Simulation summary

optB88-vdW run on Hg3ZnSe4 (space group I-42m) finished: mean atomic volume = 28.6 Å3/atom
DFT-HSE06 run on Al1 Ga1 N4 Sc2 (space group P4/mmm, No. 123), (001) in-plane biaxial strain of -1.2% finished: computed energy gap = 1.51 eV
PET-OMat-S (machine-learned potential) run on YPd5Te (space group P4/mmm) finished: formation energy per atom = -0.64 eV per atom
MACE-MPA-0 (machine-learned potential) run on Ga1 In3 P2 Sb2 (space group Cm, No. 8) finished: Debye temperature from elastic constants = 225.0 K
MN12-SX run on Cd5 S1 Te4 (space group R3m, No. 160), uniaxially strained by -1.6% along [1-100] finished: computed minimum vertical band gap = 0.982 eV
DFT (LDA) run on Ag1 Ca1 Si2 Zn1 (space group I-4m2, No. 119) finished: DOS near EF (about ±0.2 eV) = 0.200 states/eV per atom, Voigt–Reuss–Hill shear modulus = 50.42 GPa, Hill Young's modulus EH = 127.5 GPa, C11 = 156.8 GPa, C12 = 40.36 GPa, C13 = 60.42 GPa
DFT-r2SCAN run on Ba1 Nb4 O12 Sr1 (space group P2/m, No. 10) finished: mean atomic volume = 13.6 Å3/atom
DFT-PBEsol run on hexagonal WSi2, uniaxial strain ∥ [11-20]: +1.6%, transverse dimensions constant finished: energy relative to the unstrained structure = 4.604 meV/atom, uniaxial stress σ (positive in tension) = 6.777 GPa